At the DFT-HSE06 level, HfRh3B (space group Pm-3m) (remark: without LO-TO splitting) shows a highest zone-center phonon frequency of 554 cm⁻¹.

At the PET-MAD-S 1.6+D3(BJ) (machine-learned potential) level, ZnN6 (space group P21/c) (remark: without LO-TO splitting) shows a highest zone-center phonon frequency of 2255 cm⁻¹.

At the DFT-r2SCAN level, InGaAs2 (space group P3m1) (remark: without LO-TO splitting) shows a highest zone-center phonon frequency of 247 cm⁻¹.

At the optB88-vdW+U level, ZrCuSiAs-type LaZnAsO (remark: without LO-TO splitting) shows a highest zone-center phonon frequency of 423 cm⁻¹.

At the PET-OMAD-S (machine-learned potential) level, Mg3Hg2ZnS6 (space group P3m1) (on the lattice of Cd3Hg2ZnS6) (remark: without LO-TO splitting) shows a highest zone-center phonon frequency of 366 cm⁻¹.

At the DFT-r2SCAN level, SnGe3S2Se2 (space group R3m) (at 6 GPa) (remark: without LO-TO splitting) shows a highest zone-center phonon frequency of 273 cm⁻¹.

According to AM05, KAg2Sb (space group Fm-3m) (remark: without LO-TO splitting) has a highest zone-center phonon frequency of 182 cm⁻¹.

At the DFT-PBEsol level, Ga4AlN4As (space group R3m) (remark: without LO-TO splitting) shows a highest zone-center phonon frequency of 653 cm⁻¹.